{"formula": "hydroxylated α-cristobalite SiO₂(101) (single silanols, 4.9 OH/nm²)", "case": "adsorbed product of the step O-GaCl2* + H → O-GaCl* + HCl (earlier: GaCl3 monomer binds at O-H and loses Cl as HCl), at a coverage of 0.61/nm²", "xc": "r2SCAN on r2SCAN+rVV10 geometries", "remark": "the product may have lower forms", "E_vac(with adsorbate) − E_vac(without adsorbate) [eV]": 0.03}
{"formula": "hydroxylated monoclinic HfO₂(1̄11) surface (2.3 terminal OH/nm², 2.3 bridging OH/nm²)", "case": "adsorbed atomic S, at a coverage of 0.76/nm²", "xc": "r2SCAN on r2SCAN+rVV10 geometries", "remark": "a bond of the surface opens", "E_vac(with adsorbate) − E_vac(without adsorbate) [eV]": 0.21}